{"compound": "clean (0001) surface of ruthenium", "system": "reaction [C2H5O]* + Ru(PhEt)(Et-chd) → [C2H5O]Ru(PhEt)* + Et-chd (Ru(PhEt)(Et-chd) = (1-ethyl-1,4-cyclohexadiene)(ethylbenzene)ruthenium) at a full inhibitor layer of ethanol (bound by EtOH → C2H5O* + ½ H2; 5.7 per nm²), simulation cell cross-section 1.57 nm²", "method": "r²SCAN+rVV10", "remark": "not checked against measurements", "reaction energy between isolated reactants and isolated products [eV]": 2.40}
{"compound": "breakdown of Mo(PF₂)₂(PF₃)₃ already adsorbed on molybdenum (110) into Mo(PF₂)(PF₃)₃* and PF₂*", "method": "rev-vdW-DF2", "remark": "this method puts whole depositions too far uphill; a bond is so stretched that an adsorbate may be little more than its pieces", "reaction energy relative to isolated adsorbed species, without coadsorbate interactions [eV]": -0.10}